Calculated properties

r²SCAN and HSE06 predicts that SrAg2F6 in P21/m has an ω_LO,max of 481 cm-1.